First-principles data

formula	case	functional	remark	Rice-Wang embrittlement energy per solute atom, signed negative for embrittlers and positive for cohesion enhancers, solute not redistributed after cleavage [eV]
Ru solute at the Σ5(210)[001] STGB in fcc Cu	one solute atom per 0.86 nm²	GGA-PBEsol	only its sign in r2SCAN was checked against measurements	1.19